Simulation summary

MnAsSe4 in P-1 by rev-vdW-DF2 → net magnetic moment 0.38 μB/atom
VIr5 intermetallic in Cmmm by HISS → density of states within about 0.2 eV of the Fermi level 0.415 states/eV per atom
HfTeH2 in R3m, neutral point defect v_H (site 1 of 2), 64-atom supercell by r2SCAN → mean outward shift of the defect site's first shell of neighbours -0.302 Å, largest shift of a host atom 0.655 Å
silver selenide Ag5Se in P-62m, (10-10) slab, film 17.5 angstroms in thickness by HISS → density of states within about 0.2 eV of the Fermi level 0.197 states/eV per atom
calcium iron cobalt carbide CaFeCoC2 in I-4m2, point defect Zr_Ca, sublattice concentration 1/5 by HSE06 → density of states within about 0.4 eV of the Fermi level 0.274 states/eV per atom
Ge7Si4C in Cm, neutral point defect v_Ge (site 4 of 7), 36-atom supercell by r2SCAN (remark: doubtful: the result may have an error that comes from the set-up or the analysis) → mean outward shift of the defect site's first shell of neighbours 0.418 Å
Bi3TeSe3 in P21/m, point defect Mo_Bi (next to 4 Se and 2 Te), sublattice concentration 1/12 by HSEsol → net spin moment of the cell 3.79 μB, largest spin moment on one atom 2.566 μB
BaSrNCl (11-20) in R3m, film 15.7 angstroms in thickness by HSE12s → ionization energy 2.87 eV
Mo3Cu4Al4 in Cm, Au substituting for Cu (site 4 of 4), 1 in 12 by OFR2 → density of states within about 0.4 eV of the Fermi level 0.528 states/eV per atom
zirconium tantalum aluminum carbide Zr3Ta2AlC2 in P3m1 by SevenNet-0 (machine-learned potential) → volume 17.0 Å³/atom
SrCu2GeS4 in P3221, neutral point defect S_i, pure-element reservoirs, 24-atom supercell by r2SCAN → formation energy 1.04 eV
lead titanium tin oxide PbTi2SnO6 in Amm2 by N12 → formation energy -2.29 eV/atom
La4Cu4S7O in R3m by PBEsol (remark: doubtful: the cell and its end members may not have kept one structure) → energy of mixing from LaCuO2 and LaCuS2 in the R-3m structure 30.69 meV/atom
SrLa2Sn2 intermetallic in P4/mbm, (100) slab, film 13.5 angstroms in thickness by SG4 → work function 3.44 eV
TaCo2Ni intermetallic in R-3m, (0001) slab, film 6.2 angstroms in thickness by LDA+SOC → work function 5.26 eV
Zr2TiCu intermetallic, (110)-oriented slab, about 11 Å thick, with silver in place of the outermost copper by PBEsol → density of states within about 0.2 eV of the Fermi level 1.161 states/eV per atom